DFT results

1. cubic K₃PS₄ (potassium tetrathiophosphate) [I4̄3m, No. 217]: PET-MAD-S 1.6+D3(BJ) (machine-learned potential) (remark: without LO-TO splitting) highest phonon wavenumber at q = 0 (without LO–TO splitting) 504 1/cm
2. hexagonal ordered W₀.₂₅Mo₀.₇₅S₂ [P6̄m2, No. 187]: rVV10 mean atomic volume 19 Å^3/atom
3. orthorhombic Ca₂MnO₃ [Immm, No. 71]: PBEsol mean atomic volume 12 Å^3/atom
4. CsNaAu2F8 [Imm2]: PBEsol E_f -1.7 eV atom⁻¹
5. La2LiCuZn4 [Amm2]: optB86b-vdW electronic density of states near the Fermi level (within about 0.2 eV) 0.564 states/eV per atom
6. monoclinic ordered Zr₀.₅Ti₀.₅Te₂ [P2/m, No. 10], -3% uniaxial strain along [001]: HSE03+SOC (remark: doubtful) electronic density of states near the Fermi level (within about 0.2 eV) 0.239 states/eV per atom
7. LaYInGa [P4mm]: rSCAN E_f -0.6 eV atom⁻¹
8. monoclinic YCuTeS [Cm, No. 8]: HSE06 electron effective mass m* 0.70 m0
9. tetragonal Co₂IrSi₃ [P4/mmm, No. 123]: HSE06 electronic density of states near the Fermi level (within about 0.2 eV) 0.259 states/eV per atom, modulus of rigidity (Hill average) 76.18 GPa, Hill-averaged Young's modulus 208.6 GPa, second-order elastic constant C11 362.4 GPa, second-order elastic constant C12 244.4 GPa, second-order elastic constant C13 163.2 GPa
10. trigonal PbPtS₃Te [P3m1, No. 156]: rVV10 E_f -0.2 eV atom⁻¹
11. tetragonal Rh₈PdPt [P4/m, No. 83]: r2SCAN theoretical density 13.35 g/cm³, ⟨dNN⟩ 2.674 angstrom, a-axis length 6.044 angstrom, unit-cell edge length c 3.829 angstrom, ⟨dNN⟩ (Rh site, 12-fold coordination) 2.703 angstrom
12. trigonal Nb₂PtAl₃ [P3m1, No. 156]: SevenNet-0 (machine-learned potential) (remark: doubtful: it relaxed to a cell whose proportions differ from the given one's by over 8%) mean atomic volume 17 Å^3/atom
13. Y3IrCu2Al3 [P-62m]: SCAN electronic density of states near the Fermi level (within about 0.2 eV) 0.794 states/eV per atom
14. tetragonal Ag₅Cu₃ [P4/mmm, No. 123]: PBEsol (remark: without LO-TO splitting) highest phonon wavenumber at q = 0 (without LO–TO splitting) 230 1/cm
15. trigonal Ga₅AlPAs₅ [P3m1, No. 156]: PBEsol reciprocal of the direction-averaged inverse hole effective mass 0.134 m0, modulus of rigidity (Hill average) 43.06 GPa, Hill-averaged Young's modulus 107.7 GPa, second-order elastic constant C11 135.2 GPa, second-order elastic constant C12 46.76 GPa
16. chalcopyrite cadmium silicon arsenide: HSE06 calculated minimum vertical band gap 1.424 eV [experiment: band gap = 1.6 eV (chalcopyrite, 298 K)]
17. ScCN2F [Cmcm]: r2SCAN theoretical density 3.268 g/cm³, ⟨dNN⟩ 1.563 angstrom, a-axis length 3.157 angstrom, cell parameter along the b axis 9.114 angstrom, unit-cell edge length c 7.346 angstrom, ⟨dNN⟩ (Sc site, 9-fold coordination) 2.417 angstrom
18. ScMg6Y [P4/mmm]: PBEsol (remark: without LO-TO splitting) highest phonon wavenumber at q = 0 (without LO–TO splitting) 244 1/cm
19. cubic AgPtCu₄ [F4̄3m, No. 216]: PBEsol (remark: without LO-TO splitting) highest phonon wavenumber at q = 0 (without LO–TO splitting) 369 1/cm
20. Ga2AlAs3 [Cmc21]: optPBE-vdW mean atomic volume 24 Å^3/atom
21. monoclinic ordered Cu₂ZnSi₀.₅Ge₀.₅S₄ [Pm, No. 6]: HSE06 mean atomic volume 19 Å^3/atom
22. Ca6SnO8 [Fm-3m]: PET-OMat-S+D3(BJ) (machine-learned potential) mean atomic volume 14 Å^3/atom
23. hexagonal ordered CuIn₀.₅Ga₀.₅O₂ [P6̄m2, No. 187]: MS0 electron effective mass m* 0.52 m0
24. ZnPtH6 [R-3]: SevenNet-l3i5 (machine-learned potential) modulus of rigidity (Hill average) 15.70 GPa, Hill-averaged Young's modulus 40.53 GPa, second-order elastic constant C11 49.46 GPa, second-order elastic constant C12 13.93 GPa, second-order elastic constant C13 27.97 GPa, second-order elastic constant C33 60.79 GPa
25. NbRhSi [F-43m]: HLE17 calculated minimum vertical band gap 0.656 eV
26. LaYCo [Immm], +1.6% uniaxial strain along [100]: PBEsol mean atomic volume 25 Å^3/atom
27. tetragonal BaCuAlSi₂ [I4̄m2, No. 119]: LDA calculated energy band gap 0.0 eV
28. tetragonal MgIr₂In [P4/mmm, No. 123]: PBEsol K0 184 GPa
29. triclinic ZnTlAlSeTe₃ [P1, No. 1]: r2SCAN+D3(BJ)-ATM mean atomic volume 31 Å^3/atom
30. hexagonal Ti₄GeC₂S [P6̄m2, No. 187], on the lattice of Hf4GeC2S: HSE06 calculated energy band gap 0.0 eV
31. trigonal SrPbSO₆ [P312, No. 149], on the lattice of SrGeSO6: r2SCAN ⟨dNN⟩ 1.780 angstrom, ⟨dNN⟩ (Pb site, 6-fold coordination) 2.055 angstrom
32. Li2BaI4 [C2/m]: PBEsol (remark: doubtful: it relaxed to a cell whose proportions differ from the given one's by over 8%) K0 7 GPa